Formula & System & Functional & Remark & Result \\
\hline
OH/H-terminated Ge(100)-(2×1) (one of each per dimer, all OH on the same side of the dimer row) & Cl atom (in Cl3Hf; bonded to Hf; one of 3 alike) of reacted HfCl4 (split into Cl3HHfO (with OH from the slab, on O) and Cl (on Ge)), coverage 0.78 per nm² & PBEsol ΔSCF on r2SCAN+rVV10 geometries & not checked against measurements; other products may be lower & chemical shift ΔE$_b$ of the chlorine 2p3/2 binding energy relative to chlorine bonded to hafnium in HfCl$_4$ vapour -2.46 eV \\
hydroxylated α-Al$_2$O$_3$(0001) termination with 15.3 μ-OH/nm² & Cl atom (in CH3AlClO3; bonded to Al; accepting an H bond from O) of the adsorbed product of the step O-AlMeCl* + O3 → O-AlCl(OOOMe)* (earlier: AlMe2Cl monomer binds at O-H and loses Me as CH4), coverage 0.73 per nm² & HSE06 ΔSCF on r2SCAN+rVV10 geometries & not checked against measurements; the product may have lower forms & Cl 2p3/2 BE shift from gas-phase Al(CH3)2Cl Cl bonded to Al -2.95 eV \\